DFT results

Formula, Space group, Case, Theory, Electron work function [eV]
Li3MgAg6, P21/m, (31-1) surface, r2SCAN, 3.8